Simulation summary

compound	case	theory	remark	d_min(Ru–Ru) [Å]	largest bonded Ru–Ru distance [Å]	Ru–S bond length to the adsorbate [Å]
bare Ru(0001)	surface Ru atom (bonded to 9 Ru, and to S of the adsorbate; level with the adsorbate-free surface's top heavy atom; one of 3 alike) beside reacted COS (split into CO (on Ru) and S (on Ru)), coverage 0.99 per nm²	r2SCAN+rVV10	other products may be lower	2.59	2.86	2.30